{"compound": "amorphous Si₃₃.₃₃O₆₆.₆₇ (at.%)", "system": "N interstitial (Nᵢ), mean over sites, Fermi level at the valence band's top, against N2 molecules", "method": "r2SCAN", "remark": "the same calculation in HSE06 failed its lab check; a learned potential made the glass", "ΔEf (charge state +1) [eV]": 2.74, "ΔEf (charge state 0) [eV]": 4.07, "ΔEf (charge state -1) [eV]": 7.91, "ΔEf (charge state -2) [eV]": 12.78}